Computed values

We ran r2SCAN+rVV10 on BaCdS2 (space group Pnma) and found that its ρ is 4.95 g cm⁻³, its energy relative to competing phases is 12 meV per atom and its cohesive energy is 4.06 eV/atom.
When a (111)-oriented In$_{3}$VO$_{6}$ surface (space group #206) (on: cation) is calculated with r2SCAN+U (remark: with the NH3 split), the NH$_{3}$ adsorption energy (ΔE$_{ads}$) at a cationic metal or metalloid center is -1.62 eV.
We ran the study of a defect (r2SCAN, against HSE06's band edges) on an Al$_{\mathrm{i}}$ center in β-GaN and found that its mid-gap defect formation energy in the most favourable chemical-potential limit is 4.30 eV and its ΔE$_{f}$ of the interstitial (E$_{F}$ at mid-gap, μ of the pure element) is 2.32 eV.
When MnW12Mo11O48 (space group Cmmm) is calculated with r2SCAN+U, the modulus of rigidity is 97 GPa and the Young's modulus is 255 GPa.
When Na$_{3}$GdI$_{3}$Cl$_{3}$ (space group #146) is calculated with an estimate of Ce³⁺'s light (r2SCAN+U ΔSCF and a learned potential's force constants, scaled to measurement), the estimated E$_{em}$ (Ce³⁺, 5d→4f) is 3.32 eV.
When Sc$_{5}$Sb$_{2}$ (space group #63) (compare: mixture) is calculated with PBEsol against the same mixture relaxed again, the PBEsol energy relative to the mixture of competing phases is 16 meV per atom.
We ran r2SCAN on Ta$_{2}$Ir$_{3}$B$_{5}$ (space group #12) and found that its calculated VBM–CBM gap is 0.00 eV.
When CuThSe (space group P4/nmm) is calculated with r2SCAN, the average volume per atom is 22.9 Å³ per atom.